tetragonal Ag₂BaGeS₄(001)/trirutile MgTa₂O₆(100) junction
functional: r2SCAN+rVV10 with HSE06 band edges
ΔEv (Ag₂BaGeS₄ relative to MgTa₂O₆): 2.57 eV
ΔEc (Ag₂BaGeS₄ relative to MgTa₂O₆): -0.25 eV

cubic Sc₂O₃(100)/trirutile Bi₂MgO₆(100) junction
functional: r2SCAN+rVV10 with HSE06 band edges
ΔEv (Sc₂O₃ relative to Bi₂MgO₆): 0.60 eV
ΔEc (Sc₂O₃ relative to Bi₂MgO₆): 5.22 eV

hexagonal AlN(0001)A/rhombohedral LiRhO₂(0001) junction
functional: r2SCAN+rVV10 with HSE06 band edges
ΔEv (AlN relative to LiRhO₂): 1.22 eV
ΔEc (AlN relative to LiRhO₂): 3.48 eV

C2/m ZnV2O6(10-1) on R-3c ZnCO3(10-14)
functional: r2SCAN+rVV10 with HSE06 band edges
ΔEv (ZnV₂O₆ relative to ZnCO₃): -0.08 eV
ΔEc (ZnV₂O₆ relative to ZnCO₃): -2.33 eV

orthorhombic Sr₂PdO₃(001)/L-Mg₂NF(101) junction
functional: r2SCAN+rVV10 with HSE06 band edges
ΔEv (Sr₂PdO₃ relative to Mg₂NF): -0.45 eV
ΔEc (Sr₂PdO₃ relative to Mg₂NF): -2.09 eV

P63mc BeO(0001)A on P42/m La2Pd2O5(110)
functional: r2SCAN+rVV10 with HSE06 band edges
ΔEv (BeO relative to La₂Pd₂O₅): -3.16 eV
ΔEc (BeO relative to La₂Pd₂O₅): 3.58 eV

cubic LaN(100)/tetragonal LaOF(001) junction
functional: r2SCAN+rVV10 with HSE06 band edges
ΔEv (LaN relative to LaOF): 4.13 eV
ΔEc (LaN relative to LaOF): -1.62 eV

hexagonal ZnO(101̄0)/tetragonal Zr₃GeO₈(001) junction
functional: r2SCAN+rVV10 with HSE06 band edges
ΔEv (ZnO relative to Zr₃GeO₈): 1.19 eV
ΔEc (ZnO relative to Zr₃GeO₈): -2.01 eV

tetragonal CuGaSe₂(101)/tetragonal CuInSe₂(101) junction
functional: r2SCAN+rVV10 with HSE06 band edges
remark: not checked against measurements
ΔEv (CuGaSe₂ relative to CuInSe₂): -0.02 eV
ΔEc (CuGaSe₂ relative to CuInSe₂): 0.60 eV

scheelite-type HfGeO₄(001)/Ruddlesden-Popper Ba₂ZrS₄(001) junction
functional: r2SCAN+rVV10 with HSE06 band edges
ΔEv (HfGeO₄ relative to Ba₂ZrS₄): -2.43 eV
ΔEc (HfGeO₄ relative to Ba₂ZrS₄): 2.45 eV

F-43m ZnTe(110) on P63/mmc Al5C3N(0001)
functional: r2SCAN+rVV10 with HSE06 band edges
ΔEv (ZnTe relative to Al₅C₃N): 0.13 eV
ΔEc (ZnTe relative to Al₅C₃N): -0.14 eV

I-42d AgGaSe2(101) on I-42d CuInSe2(101)
functional: hybrid DFT (HSE06)
remark: not checked against measurements
ΔEv (AgGaSe₂ relative to CuInSe₂): -0.42 eV
ΔEc (AgGaSe₂ relative to CuInSe₂): 0.24 eV